Computed values

When Zn12Sb5As3O24 in #1 is calculated with LDA (remark: doubtful: it includes the strain energy of another functional's geometry), the energy of mixing from Zn3As2O6 and Zn3Sb2O6 in the P21/c structure is 6.373 meV/atom.